Simulation summary

At the HSE06 level, NbCu2 (space group P63/mmc) shows a calculated band gap Eg of 0.0 eV.
According to HSE06, La3In2Ga (space group P-3m1) has a calculated band gap Eg of 0.0 eV.
At the HSE06 level, NbNi4Ag (space group F-43m) shows a calculated band gap Eg of 0.0 eV.
At the HSE12s level, Au3Ag6In2 (100) (space group C2/m) (film 8.7 angstroms in thickness) shows a calculated band gap Eg of 0.0 eV.
At the PBEsol level, hafnia (space group C2/m) shows a calculated band gap Eg of 4.6 eV. Experiment gives HfO2 (phase not stated) a band gap of 5.8 eV.
At the r²SCAN level, Ba2SrCu3As3 (space group R32) shows a calculated band gap Eg of 0.0 eV.
According to r²SCAN, Mg6ZnGa2 (space group P-62m) has a calculated band gap Eg of 0.0 eV.
According to HSE06, CoCuAl3 (11-20) (space group R3m) (film 4.1 angstroms in thickness) has a calculated band gap Eg of 0.0 eV.
According to PBE0-1/3, Zn2PCl (space group I-42d) has a calculated band gap Eg of 4.1 eV.
At the N12-SX level, the (010) surface of HgZnSeTe (space group Pmn21) (8.7 Å film) shows a calculated band gap Eg of 1.7 eV.
At the LDA level, KNaAuAsO4 (space group I-4) shows a calculated band gap Eg of 0.2 eV.
At the TPSSh level, Au3VSe4 (space group P-43m) shows a calculated band gap Eg of 1.1 eV.
According to HSE06, RhPd4Ni4 (100) (space group I4/mmm) (film 7.9 angstroms in thickness) has a calculated band gap Eg of 0.0 eV.
According to rVV10, InAlSe3 (space group R3m) has a calculated band gap Eg of 0.6 eV.
According to optB88-vdW, the (110) surface of W3GeSi5 (space group I4mm) (6.8 Å film) has a calculated band gap Eg of 0.0 eV.
At the WC level, Cd3HgTe4 (space group Amm2) shows a calculated band gap Eg of 0.3 eV. In the lab, Cd0.75Hg0.25Te (alloy, F-43m) shows an optical gap of 1.15 eV (film, electrodeposited as x = 0.72, annealed at 300 C with Hg loss, optical absorption).
According to HSE06, HfNb2Si2 (101) (space group P4/mbm) (film 10.8 angstroms in thickness) has a calculated band gap Eg of 0.0 eV.
At the r²SCAN+SOC level, K3WS4 (001) (space group I-43m) (film 15.2 angstroms in thickness) shows a calculated band gap Eg of 0.0 eV.
At the vdW-DF-cx level, a (11-20) film of Ca2LaAg2Ge2 (~11 Å thick, indexed on the ordered crystal's axes, outermost Ag replaced by Li) shows a calculated band gap Eg of 0.0 eV.
According to HSE06, a (101) film of TaCu5 (approximately 10 Å in thickness, {301}-oriented with respect to the parent tetragonal axes) has a calculated band gap Eg of 0.0 eV.
According to HSE06, TlMnSbI6 (space group P312) has a calculated band gap Eg of 2.8 eV.
According to HISS+SOC, VWMo2Si8 (010) (space group Cmm2) (film 3.9 angstroms in thickness) has a calculated band gap Eg of 0.0 eV.
At the r²SCAN+rVV10 level, Ta7Mo (100) (space group I4/mmm) (film 11.5 angstroms in thickness) shows a calculated band gap Eg of 0.0 eV.
At the HISS level, Sc6FeSe2 (space group P-62m) shows a calculated band gap Eg of 0.0 eV.